PBE0-D3(BJ) predicts that the gas-phase reaction P(OtBu)3 → P(OtBu)2 + OtBu has a d$_{reactant}$(P-O), leaving ligand of 1.640 Å, a total WMBO to the leaving ligand of 0.80, an inverse compliance constant of the breaking bond of 379 N/m, a net Bader charge on the leaving group in the reactant of -0.77 e and an electronic dissociation energy to frozen fragments of 383 kJ mol⁻¹.